Simulation summary

Q: What does HSE06 on r2SCAN geometries give for an O atom (bonded to 3 In; 3.77 Å from the defect) at interstitial H (charge -1; as a hydroxyl; nearest metals Ga at 2.3 Å, In at 2.8 Å, In at 2.9 Å, In at 3.2 Å and In at 3.3 Å) in amorphous InGaZnO4 (remark: such values missed their lab check; a learned potential made the glass; it may ionize in a larger cell; metals trap two of the electrons, and in HSE06 such forms are almost never as stable as charge +1)?
A: The ¹⁷O quadrupolar coupling constant C_Q is 5.22 MHz.